First-principles data

DD-PBE0 on HSE06 geometries predicts that a technetium-for-gallium substitution in hexagonal gallium nitride (charge +1, spin 1/2, about Cs symmetry, nucleus: N with 1 Tc at 1.92 Å and 3 Ga at 1.98 to 2.01 Å, 1.92 Å from the atom with the most spin) has an isotropic part of the nitrogen-14 hyperfine tensor of -1.81 MHz, a ¹⁴N dipolar HFCC A_dip (A∥ = A_iso + 2A_dip) of 2.53 MHz, a ¹⁴N NQCC of 0.10 MHz and a Voronoi spin population of the atom of 0.043 electrons. hybrid DFT (HSE06) gives a P interstitial defect (P_i) in alpha-antimony tritelluride (remark: an unsure finite-size correction; a lower state may be missing; spin-orbit coupling matters here, and is left out; a charge may not be stable; this method missed its lab check) a donor level (1+/0) above Ev of 0.00 eV and a donor level (1+/0) below Ec of 0.47 eV. LAK on r2SCAN geometries gives an O atom (bonded to 2 In and 1 Ga; 2.79 Å from the defect) at interstitial H (charge -1; as H on metal; nearest metals In at 1.7 Å, In at 2.0 Å, In at 3.1 Å, In at 3.5 Å and Ga at 3.7 Å) in In-Ga-Zn oxide (amorphous, 10:1:1 metal atomic ratio) (remark: such values missed their lab check; a learned potential made the glass; usually not the lowest form at this charge) a ¹⁷O quadrupolar coupling constant C_Q of 4.93 MHz. one-shot HSE06 on r2SCAN+rVV10 orbitals and geometries predicts that a Pca2_1 Hf0.5Zr0.5O2 (101) slab in vacuum (8 cation layers) (polar axis c, Hf and Zr in alternate planes, with 3 H2O taken up on each face per 37 Å² cell) (remark: not checked against measurements; it may have no barrier to the lower form; sensitive to the arrangement of H; only metastable; the k-mesh can miss a band edge) has a depth of the bulk conduction band minimum below the vacuum level of the positive polar face of 0.01 eV.